According to rev-vdW-DF2, TiAl2 (space group I41/amd) has an energy of a Cmmm polymorph relative to this structure of 0.003 eV atom⁻¹.